Simulation summary

MoPt2W (space group No. 65) was studied in PBEsol, where its electron-phonon resistivity at 300 K equals 22.9 micro-ohm cm.
AlAsHf4N2 (space group No. 187) was studied in r2SCAN, where its electron-phonon resistivity at 300 K equals 37.6 micro-ohm cm.